rev-vdW-DF2 predicts that trisilylamine adsorbed on bare CoSi2(111), ending in a Si-Co-Si trilayer (adsorbed as the whole molecule, 0.91 per square nanometre) (remark: at best metastable, as a reacted form is lower in r2SCAN+rVV10) has a shortest bond from adsorbate N to surface Si of 2.09 Å.